## Ni3C(11-23) contact to InNbO4(010)
r²SCAN+rVV10 with HSE06 band edges results
remark: this method failed a lab check: a barrier's change between two metals on one substrate
electron barrier: 1.28 eV
hole barrier: 3.59 eV

## a-Nb0.8Y0.2O2.3/Ga2AsSb heterojunction
dielectric-dependent PBE0 results
remark: a learned potential made the glass; this method failed its lab check
calculated insulator gap: 5.303 eV

## LiGa(111) grown on V(111)
r²SCAN+rVV10 results
work of separation: 3.18 J/m²
shortest distance across: 2.60 Å
contact potential: -0.94 eV

## Pd(111) deposited on β-NaFeO2-structured MgSiN2(010)
r²SCAN+rVV10 results
spacing: 1.84 Å